First-principles data

trigonal Al2 Ga1 (P-3m1) by BLYP → average DOS within approximately ±0.2 eV of the Fermi level 0.405 states/eV per atom, mean magnitude of the group velocity on the Fermi surface 13.21 10⁵ m/s
orthorhombic ordered Si₀.₅Ge₀.₅ (Imm2) by B3LYP → calculated minimum direct band gap 1.745 eV
hexagonal C4 Hf1 Nb2 Ta1 (P-6m2), -2.25% uniaxial strain along [0001] by DFT-PBE → calculated energy band gap 0.00 eV
rhombohedral Ag1 As1 I1 Ni1 (R3m) by PET-OMat-S (machine-learned potential) → softest optical mode frequency at q = 0 (negative if unstable) 53.26 cm^-1
wolframite-type zinc tungstate, +1.5% uniaxial strain along [100] by HSE06@PBE → calculated minimum direct band gap 4.807 eV
rhombohedral ordered Sn₀.₂₅Ge₀.₇₅ (R3m) by GFN1-xTB (tight binding) → volume per atom 26.2 A^3/atom
orthorhombic Ag1 Mg1 P1 (Pnma), +3% biaxial strain in the (001) plane by revPBE+D3 → softest optical mode frequency at q = 0 (negative if unstable) 23.88 cm^-1
monoclinic Ag5 Ni1 Sn2 (Pm), +2.4% biaxial strain in the (100) plane by DFT-PBEsol → volume per atom 17.5 A^3/atom